First-principles data

r2SCAN run on Cu4Mg4NiO9 (copper magnesium nickel oxide) (C2/m, no. 12), (80-1)-oriented surface finished: surface formation energy = 0.66 J/m2
r2SCAN run on Au4Ga2Ge7 (Amm2) finished: net magnetic moment μ = 0.00 Bohr magnetons per atom
r2SCAN run on TiNb3O4 (titanium niobium oxide) (P-3m1, no. 164) finished: K0 = 240 GPa
HSE06+D3 run on KInS2 (potassium indium sulfide) (I4/mcm, no. 140) finished: calculated direct band gap = 3.41 eV, calculated band gap with SOC = 3.38 eV, crystallographic density Dx = 3.80 g/cm^3, energy above the convex hull of competing phases = -57 meV/atom
r2SCAN run on CdBeS2 (I-42d) finished: ΔEf = -0.98 eV/atom
r2SCAN+D4 run on bismuth oxyfluoride (Pnma, no. 62) finished: calculated bandgap energy = 3.18 eV [measured: BiOF (P4/nmm): band gap = 3.4 eV]
r2SCAN+rVV10 run on CsTi3SnBi3 (R-3m) finished: K0 = 40 GPa
PBEsol run on CsCa2Cu9As5 (P-6m2) finished: calculated bandgap energy = 0.00 eV
r2SCAN run on intermetallic LaPd4Al (P4/mmm, no. 123), interstitial B (B_i) finished: B binding energy (one added atom) = 0.18 eV, lattice volume expansion due to a single boron interstitial = 7.6 Å³, change in the cell's net magnetic moment due to a single boron interstitial = 0.00 μB
r2SCAN run on Th8Zn5Ga3Si10 (thorium zinc gallium silicide) (P3m1, no. 156), (0001)-oriented surface finished: surface formation energy = 0.50 J/m2
DD-RSH-CAM with spin-orbit coupling run on As2 Cd1 K6 Se1 (R-3m, no. 166) finished: calculated bandgap energy = 2.22 eV
r2SCAN run on intermetallic Ru3Al (P6_3/mmc, no. 194) finished: atomic volume = 13.8 A^3/atom
r2SCAN run on Ba2SrNiNb2O9 (P-3m1) finished: net magnetic moment μ = 0.00 Bohr magnetons per atom
HSE06 run on Ba2Nb2O7 (barium niobium oxide) (Cmc2_1, no. 36) finished: calculated direct band gap = 4.18 eV
r2SCAN run on Fe6Ga2N (iron gallium nitride) (Fm-3m, no. 225) finished: crystallographic density Dx = 7.78 g/cm^3, energy above the convex hull of competing phases = 140 meV/atom, cohesive energy (E_coh) = 4.34 eV/atom, DOS at the Fermi level = 0.66 per eV per atom
r2SCAN+rVV10 run on CaY2HfSe6 (calcium yttrium hafnium selenide) (C2/m, no. 12) finished: K0 = 36 GPa
r2SCAN+U run on magnesium tellurite (Pnma, no. 62) finished: atomic volume = 12.1 A^3/atom
r2SCAN+U run on YPa3V4WSi3O28 (P1) finished: net magnetic moment μ = 0.00 Bohr magnetons per atom
r2SCAN run on Sr3Bi2O (strontium bismuth oxide) (Pbam, no. 55) finished: atomic volume = 31.0 A^3/atom
r2SCAN run on BaHgSe2 (barium mercury selenide) (Pca2_1, no. 29), (010)-oriented surface finished: ionization energy = 6.09 eV
r2SCAN run on Ti4Ni5Sb5 (titanium nickel antimonide) (I-4, no. 82) finished: net magnetic moment μ = 0.00 Bohr magnetons per atom
r2SCAN+rVV10 run on CrTa2Re2O15 (chromium tantalum rhenium oxide) (P-1, no. 2) finished: modulus of elasticity in shear = 35 GPa, Young's modulus E = 85 GPa
r2SCAN+rVV10 run on intermetallic LiNbIrAl (F-43m, no. 216) finished: atomic volume = 14.4 A^3/atom
HSE06 run on Cr2Zr2TiO12 (chromium zirconium titanium oxide) (Pbcn, no. 60) finished: calculated bandgap energy = 3.31 eV